First-principles data

Pb7Se5Te2 (R-3m, No. 166) was studied in optB88-vdW (remark: doubtful), where its hole mass (harmonic mean over directions) equals 0.147 m_e.
ordered Mg0.25Cd0.5Zn0.25Se (Pmm2, No. 25) was studied in DFT (r2SCAN), where its hole mass (harmonic mean over directions) equals 0.332 m_e.
Within N12, HfO4Pb2 (P42/mbc, No. 135) is found to have a hole mass (harmonic mean over directions) of 1.034 m_e.
Within DFT-PBEsol, HfO6Pt2 (P-31m, No. 162) (remark: doubtful) is found to have a hole mass (harmonic mean over directions) of 2.048 m_e.
strontium gallate (SrGa2O4) (P21, No. 4) was studied in DFT-PBEsol (remark: doubtful), where its hole mass (harmonic mean over directions) equals 1.629 m_e.
Within DFT (r2SCAN), B2CdGeO6 (R-3, No. 148) (remark: doubtful) is found to have a hole mass (harmonic mean over directions) of 1.665 m_e.
ScInCaSe3 (Cmcm) was studied in DFT (r2SCAN), where its hole mass (harmonic mean over directions) equals 0.835 m_e.
BaSrCdAs2 (Cmc21) was studied in DFT (LDA), where its hole mass (harmonic mean over directions) equals 0.213 m_e.
Within DFT (r2SCAN), Cd5MgS3Se3 (P3m1, No. 156) is found to have a hole mass (harmonic mean over directions) of 0.388 m_e.
Within LAK, ordered MgS0.6Te0.4 (I-4m2, No. 119) is found to have a hole mass (harmonic mean over directions) of 0.731 m_e.
Within DFT (LDA), zinc titanium nitride (ZnTiN2) (I-42d, No. 122) is found to have a hole mass (harmonic mean over directions) of 0.906 m_e.
CsFeF6 (R-3m) was studied in r2SCAN+rVV10, where its hole mass (harmonic mean over directions) equals 4.806 m_e and its largest spin moment on one atom equals 2.406 μB.
Li2HgI4 (P-42m) was studied in DFT (LDA), where its hole mass (harmonic mean over directions) equals 0.503 m_e, its shear modulus (Hill average) equals 6.13 GPa, its Young's modulus (Hill average) equals 16.43 GPa, its elastic constant C11 equals 21.23 GPa and its elastic constant C12 equals 13.58 GPa.
Within DFT (r2SCAN), Ag3Au3F2H4 (Cm, No. 8) is found to have a hole mass (harmonic mean over directions) of 0.820 m_e.
ordered Ca0.5Sr0.5S0.5Te0.5 (R3m, No. 160) was studied in DFT (r2SCAN), where its hole mass (harmonic mean over directions) equals 0.450 m_e.
CaN2Cl2 (C2/m) was studied in vdW-DF3-opt2 (remark: doubtful), where its hole mass (harmonic mean over directions) equals 4.159 m_e.
Ga4Sb2SnTe (I-42m, No. 121) was studied in TASK, where its hole mass (harmonic mean over directions) equals 0.093 m_e.
Within DFT (r2SCAN), CsH6IrPb (P3m1, No. 156) is found to have a hole mass (harmonic mean over directions) of 2.607 m_e.
Zn2Ge2P3Sb (C2) was studied in DFT (LDA), where its hole mass (harmonic mean over directions) equals 0.135 m_e.
Within r2SCAN+D3(BJ)-ATM, NaAgLiRhH6 (F-43m) is found to have a hole mass (harmonic mean over directions) of 0.939 m_e and a highest zone-centre vibration of the computed cell of 2080 cm⁻¹.
Al3As2LiSe2 (P-4m2, No. 115) was studied in DFT-PBEsol, where its hole mass (harmonic mean over directions) equals 0.402 m_e, its shear modulus (Hill average) equals 24.94 GPa, its Young's modulus (Hill average) equals 64.46 GPa, its elastic constant C11 equals 107.8 GPa and its elastic constant C12 equals 19.85 GPa.
LaPdSb (F-43m, No. 216) was studied in DFT (LDA), where its hole mass (harmonic mean over directions) equals 0.189 m_e, its shear modulus (Hill average) equals 38.17 GPa, its Young's modulus (Hill average) equals 100.9 GPa, its elastic constant C11 equals 163.9 GPa and its elastic constant C12 equals 59.56 GPa.
Within DFT-PBEsol, SrRuCdH6 (Cm) (remark: doubtful: it relaxed to a cell whose proportions differ from the given one's by over 8%) is found to have a hole mass (harmonic mean over directions) of 5.438 m_e, a shear modulus (Hill average) of 26.54 GPa, a Young's modulus (Hill average) of 65.61 GPa, a Poisson's ratio (Hill average) of 0.236 and a longitudinal speed of sound in a polycrystal of 3.814 km/s.
CdN6 (C2, No. 5) was studied in DFT (LDA), where its hole mass (harmonic mean over directions) equals 1.811 m_e.
Within DFT (r2SCAN), Ca3Cl3Sb (Pm-3m, No. 221) is found to have a hole mass (harmonic mean over directions) of 0.403 m_e and a highest zone-centre vibration of the computed cell of 259.9 cm⁻¹.
O4Sn3Sr (P-62c, No. 190) was studied in DFT-PBEsol, where its hole mass (harmonic mean over directions) equals 0.843 m_e, its shear modulus (Hill average) equals 22.00 GPa, its Young's modulus (Hill average) equals 56.78 GPa, its elastic constant C11 equals 59.26 GPa and its elastic constant C12 equals 39.13 GPa.
Ba2CaO3S3Zn3 (R3, No. 146) was studied in DFT-PBEsol, where its hole mass (harmonic mean over directions) equals 0.468 m_e, its shear modulus (Hill average) equals 27.94 GPa, its Young's modulus (Hill average) equals 73.30 GPa, its highest zone-centre vibration of the computed cell equals 532.5 cm⁻¹, its energy of mixing from BaZnOS and CaZnOS in the P3m1 structure equals -4.783 meV/atom and its Poisson's ratio (Hill average) equals 0.312.
SrZnO2 (R-3m) was studied in PBEsol+U, where its hole mass (harmonic mean over directions) equals 1.394 m_e.
CuPS4 (P-1) was studied in DFT (LDA), where its hole mass (harmonic mean over directions) equals 1.282 m_e.
Within rVV10, NSbTe (P21/c, No. 14) is found to have a hole mass (harmonic mean over directions) of 0.238 m_e.
Within OFR2, ordered GeS1.5Se0.5 (Pm, No. 6) is found to have a hole mass (harmonic mean over directions) of 0.522 m_e.
Within r2SCAN+D4, S5Sr4Zn (I4/mmm, No. 139) is found to have a hole mass (harmonic mean over directions) of 0.872 m_e.